Si(100)-(2×1):H, one H per surface dimer atom, reaction Si-H* + Hf(NEtMe)4 → Si-Hf(NEtMe)3* + HNEtMe (ligand exchange on a hydrogen-ended surface), 1.18 nm² supercell by RPBE//r²SCAN+rVV10 (remark: not checked against measurements) -> adsorption energy of the reactant before it reacts (negative values mean binding) 0.67 eV, reaction energy ΔE, separated reactants → separated products 0.66 eV, reaction energy ΔE, separated reactants → separated products, at the most favorable site found 0.54 eV, ΔE_rxn from the separated reactants to the adsorbed products, prior to desorption 1.62 eV, desorption energy E_des (gaseous product) -0.95 eV
α-quartz SiO2(0001) with 9.7 geminal OH groups per nm², etch step (*O)2Si(OH)2 + HCl(g) → (*O)2SiCl(OH) + H2O(g) (HCl replacing OH), 1.44 nm² supercell by HSE06-D3(BJ)//r²SCAN+rVV10 (remark: not checked against measurements) -> ΔE_ads before reaction (negative if bound) -0.33 eV, overall reaction energy, separated reactants to separated products 0.41 eV, ΔE_rxn (separated reactants → adsorbed products, before desorption) -0.12 eV, desorption energy of the product molecule 0.53 eV
β-Si3N4(0001) with 6.0 × 10^14 cm⁻² NH2 and 6.0 × 10^14 cm⁻² NH, etch step (*N)2(*NH)Si(NH2) + SF4(g) → (*N)2(*NH)SiF + SF3(NH2)(g) (SF4 replacing NH2), 1.50 nm² supercell by rev-vdW-DF2//r²SCAN+rVV10 (remark: not checked against measurements) -> ΔE_ads before reaction (negative if bound) -0.63 eV, overall reaction energy, separated reactants to separated products -1.43 eV, ΔE_rxn (separated reactants → adsorbed products, before desorption) -2.11 eV, desorption energy of the product molecule 0.68 eV
pristine anatase TiO2(101), reaction MoO2Cl2 → MoO2Cl* + Cl* (dissociative adsorption), 1.16 nm² supercell by rev-vdW-DF2//r²SCAN+rVV10 (remark: not checked against measurements) -> adsorption energy of the reactant before it reacts (negative values mean binding) -1.06 eV, energy of the product relative to the separated reactants -1.40 eV
chlorinated monoclinic HfO2(-111), with 9.2 Cl per nm², ligand transfer Cl* + Zn(C2H5)2 → C2H5* + ZnCl(C2H5), which hands C2H5 to a top Hf atom (originally bonded to 4 O and 3 Cl), 1.31 nm² cell by r²SCAN+rVV10 (remark: not checked against measurements; includes the strain of a crowded layer) -> ΔE_ads before reaction (negative if bound) -0.55 eV
clean Ge(001)-2×1 terminated by a monolayer of Si, reaction SiH3CH3(g) → SiH2CH3* + H* (dissociative adsorption) at the two atoms of one dimer (bare Si and bare Si), 2.56 nm² supercell by rev-vdW-DF2//r²SCAN+rVV10 (remark: not checked against measurements) -> adsorption energy of the reactant before it reacts (negative values mean binding) -0.51 eV, energy of the product relative to the separated reactants -2.04 eV
bare (100) facet of NiO, etch step *Ni + *OH + HBr(g) → *Ni-Br + H2O(g) (HBr turning OH into H2O; once the site has reacted with 1 HBr), 1.38 nm² supercell by HSE06-D3(BJ)//r²SCAN+rVV10 (remark: not checked against measurements; no Hubbard U) -> ΔE_ads before reaction (negative if bound) -0.70 eV, overall reaction energy, separated reactants to separated products -0.26 eV, ΔE_rxn (separated reactants → adsorbed products, before desorption) -0.07 eV
bare WC(0001), ending in W, etch step SF6(g) → 3 F (each on 1 W) + SF3 (near the surface, with no covalent bond to it), where the SF3 is held as a cation (SF6 breaking its S-F bond), 0.88 nm² supercell by rev-vdW-DF2//r²SCAN+rVV10 (remark: not checked against measurements) -> ΔE_ads before reaction (negative if bound) -0.20 eV, E(product) − E(separated reactants) -4.17 eV
(100) LiF, ligand transfer F* + HCl → Cl* + HF, which hands Cl to a top Li atom (originally bonded to 5 F), 1.18 nm² supercell by rev-vdW-DF2//r²SCAN+rVV10 (remark: not checked against measurements) -> ΔE_ads before reaction (negative if bound) -0.28 eV, overall reaction energy, separated reactants to separated products 0.37 eV, ΔE_rxn (separated reactants → adsorbed products, before desorption) 0.00 eV, desorption energy of the product molecule 0.37 eV
hydrogen-passivated germanium (111) surface, reaction GeH3(g) + H* → GeH4(g) (abstraction by a radical) at a surface Ge atom, 1.25 nm² supercell by HSE06-D3(BJ)//r²SCAN+rVV10 (remark: not checked against measurements) -> adsorption energy of the reactant before it reacts (negative values mean binding) -0.27 eV, reaction energy ΔE, separated reactants → separated products -0.58 eV, ΔE_rxn from the separated reactants to the adsorbed products, prior to desorption -0.82 eV, desorption energy E_des (gaseous product) 0.23 eV
(0001)-oriented α-Al2O3 with a hydroxylated surface, 15.3 bridge-bonded OH per nm², reaction O-H* + Hf(MeCp)2Me(OMe) → O-Hf(MeCp)2(OMe)* + CH4 (first ligand exchange), 1.37 nm² supercell by RPBE//r²SCAN+rVV10 (remark: not checked against measurements) -> adsorption energy of the reactant before it reacts (negative values mean binding) 0.47 eV, reaction energy ΔE, separated reactants → separated products 0.46 eV, reaction energy ΔE, separated reactants → separated products, at the most favorable site found 0.03 eV, ΔE_rxn from the separated reactants to the adsorbed products, prior to desorption 0.56 eV, desorption energy E_des (gaseous product) -0.10 eV
InGaZnO4 (amorphous, clean surface), etch step *InF + HF(g) → *InF-F + H (on 1 O) (HF splitting its H-F bond; once the site has reacted with 1 HF), at a site with one In that starts bonded to O at 1.98, O at 2.07, O at 2.15, O at 2.56 and F at 2.09 Å, 1.16 nm² cell by r²SCAN+rVV10 (remark: not checked against measurements; one patch of a glass that a learned potential made) -> ΔE_ads prior to reaction (< 0 when bound) -1.37 eV, E(product) − E(separated reactants) -1.53 eV
fluorinated wz-ZnO(10-10), 11.9 F nm⁻², ligand transfer F* + SiBr4 → Br* + SiFBr3, which hands Br to a top Zn atom (originally bonded to 4 F and 1 O), 1.34 nm² supercell by r²SCAN+rVV10 (remark: not checked against measurements; the surface is metastable, as it has a lower form) -> ΔE_ads before reaction (negative if bound) -0.60 eV, overall reaction energy, separated reactants to separated products -1.26 eV, ΔE_rxn (separated reactants → adsorbed products, before desorption) -1.82 eV, desorption energy of the product molecule 0.56 eV
clean Ge(001) 2×1, reaction GeH4(g) → GeH3* + H* (dissociative adsorption; GeH3 goes to the Sn atom and H to the Ge atom) at neighbouring atoms of two dimers in one row (bare Ge and bare Sn), 2.56 nm² supercell by HSE06-D3(BJ)//r²SCAN+rVV10 (remark: not checked against measurements) -> adsorption energy of the reactant before it reacts (negative values mean binding) -0.50 eV, energy of the product relative to the separated reactants -1.17 eV
a-Ta2O5 with 4.7 OH/nm², reaction O-Hf(NEtMe)3* + H2O → O-Hf(NEtMe)2(OH)* + HNEtMe (co-reactant's ligand exchange; following O-H* + Hf(NEtMe)4 → O-Hf(NEtMe)3* + HNEtMe; the grafted Hf is bonded to one O and one OH of the surface), 1.27 nm² supercell by rev-vdW-DF2//r²SCAN+rVV10 (remark: not checked against measurements; one patch of a glass that a learned potential made) -> adsorption energy of the reactant before it reacts (negative values mean binding) -0.82 eV, reaction energy ΔE, separated reactants → separated products -0.14 eV, reaction energy ΔE, separated reactants → separated products, at the most favorable site found -0.56 eV, ΔE_rxn from the separated reactants to the adsorbed products, prior to desorption -0.98 eV, desorption energy E_des (gaseous product) 0.84 eV
fluorinated beta-Ga2O3(010), 11.6 F/nm², ligand transfer F* + AlCl(CH3)2 → CH3* + AlFCl(CH3), which hands CH3 to a top Ga atom (originally bonded to 3 F and 2 O; already with 1 CH3 in place of as many F), 1.37 nm² supercell by ωB97M-V//r²SCAN+rVV10 (remark: not checked against measurements; the surface is metastable, as it has a lower form) -> ΔE_ads before reaction (negative if bound) -2.14 eV, ΔE_rxn (separated reactants → adsorbed products, before desorption) -0.80 eV
otherwise H-covered 4H-SiC(0001) with bilayer steps, reaction CH3Cl(g) → CH3* + Cl* (dissociative adsorption; CH3 goes to the C atom and Cl to the Si atom) at an atom of a step's edge and a top atom bonded to it (bare C and bare Si), 2.62 nm² cell by RPBE//r²SCAN+rVV10 (remark: not checked against measurements) -> adsorption energy of the reactant before it reacts (negative values mean binding) -0.17 eV, energy of the product relative to the separated reactants -2.68 eV
otherwise H-terminated diamond (111) surface, reaction H(g) + CH3* → CH2* + H2(g) (abstraction by a radical) at a surface C atom, next to an H-covered C atom, in-plane cell area 0.88 nm² by RPBE//r²SCAN+rVV10 (remark: not checked against measurements) -> adsorption energy of the reactant before it reacts (negative values mean binding) 0.07 eV, reaction energy ΔE, separated reactants → separated products -0.36 eV, ΔE_rxn from the separated reactants to the adsorbed products, prior to desorption -0.34 eV, desorption energy E_des (gaseous product) -0.02 eV